Calculations on the (100) surface of Ti2Ag3 (P4/nmm) (5.0 Å film) with DFT-r2SCAN (remark: doubtful) yield an electron work function of 3.68 eV.
With optB88-vdW, we obtain for the (010) surface of SrRhBi (P21/m) (6.8 Å film) an electron work function of 3.09 eV.
With DFT-PBEsol, we obtain for GaCuAuSc(110) (F-43m, cubic) (slab thickness = 4.5 Å) an electron work function of 3.99 eV.
With optB88-vdW, we obtain for Rh5Ir3(110) (P4/mmm, tetragonal) (slab thickness = 9.5 Å) an electron work function of 5.61 eV.
Calculations on the (111) surface of TbB6 (terbium hexaboride) (Pm-3m, cubic) (slab thickness = 7.1 Å) with DFT-HSE06 (remark: doubtful: the k-mesh, or the interpolation on it, may be too coarse) yield an electron work function of 4.59 eV. Measurements on TbB6 (Pm-3m) find a work function of 3.26 eV (one of two conflicting values).
With DFT-r2SCAN, we obtain for BiAuPd4Mg2(11-20) (R-3m, rhombohedral) (slab thickness = 6.8 Å) an electron work function of 4.49 eV.
Calculations on GaZn2Ti3(100) (Cmmm, orthorhombic) (slab thickness = 5.9 Å) with r²SCAN+SOC yield an electron work function of 3.98 eV.
With DFT-r2SCAN, we obtain for Ti3NbHfC5(110) (I4mm, tetragonal) (slab thickness = 8.8 Å) an electron work function of 3.98 eV.